According to DFT (LDA), EuGe2 in P6/mmm (+3% biaxial strain in the (0001) plane) (remark: doubtful) has a D(E) averaged from about 0.2 eV below to about 0.2 eV above E_F of 0.856 states/eV per atom and a near-E_F spin polarization of 53.83 %.
According to SevenNet-0+D3(BJ) (machine-learned potential), ilmenite-type MgSnO3 in R-3 (-0.5% biaxial strain in the (0001) plane) has a volume of 11.4 Å3/atom.